Simulation summary

1. AlB2-type ZrB2 (P6/mmm), (10-11) surface: r2SCAN+rVV10 surface energy 3.2 J/m²
2. Heusler LiRhGa2, (110) facet: r2SCAN+rVV10 surface energy 1.2 J/m²
3. Ti3SnC (Pm-3m, No. 221), (100) facet: r2SCAN+rVV10 surface energy 1.8 J/m²
4. Zn16S15F (I-43m, No. 217), (321) facet: DFT (r2SCAN) (remark: perhaps lowered by a distortion) surface energy 0.6 J/m²
5. LaMg2Ga2 (P4/mmm, No. 123), (211) facet: DFT (r2SCAN) surface energy 1.1 J/m²
6. Sc2Au2Sn (P4/mbm, No. 127), (211) facet: DFT (r2SCAN) surface energy 1.2 J/m²
7. Mg26FeO27 (Fm-3m), (110) surface, another cut: DFT (r2SCAN) surface energy 1.1 J/m²
8. Sr2AuO2I (R-3m), (10-14) surface: r2SCAN+rVV10 surface energy 0.5 J/m²
9. Heusler LiNi2Ge, (111) facet, without spin polarization: DFT (r2SCAN) surface energy 1.3 J/m²
10. SrAlSiH (P3m1, No. 156), (11-20) facet: r2SCAN+rVV10 surface energy 1.1 J/m²
11. nickel, (331) facet: r2SCAN+rVV10 surface energy 2.8 J/m² [lab value: Ni (Fm-3m): mean surface energy 2.385 J/m² (high temperature, printed temperature unit doubtful)]
12. SrIr2Ge2 (I4/mmm), (105) surface: r2SCAN+rVV10 surface energy 1.4 J/m²
13. AcMg2Ga2 (P4/mmm, No. 123), (100) facet: DFT (r2SCAN) surface energy 1.1 J/m²
14. Sc2Au (Pnma), (013) surface: DFT (LDA) surface energy 1.6 J/m²
15. ScZrAu2 (Pm), (001) surface: DFT (r2SCAN) surface energy 1.4 J/m²
16. Sc2Au3 (I4/mmm, No. 139), (110) facet: DFT (r2SCAN) surface energy 1.2 J/m²